With ωB97M-V//ωB97X-D3(BJ), we obtain for gaseous IrCp(CO)(N2) (name: carbonyl(cyclopentadienyl)(dinitrogen)iridium) a contribution of iridium 5d atomic orbitals to the molecular orbital holding the excess electron in the dissociated anion of 54 %, a contribution of carbon 2p atomic orbitals to the molecular orbital holding the excess electron in the dissociated anion of 36 %, a contribution of oxygen 2p atomic orbitals to the molecular orbital holding the excess electron in the dissociated anion of 7 % and a root-mean-square (RMS) radius of the attached electron's orbital in the fragmented anion of 1.9 Å.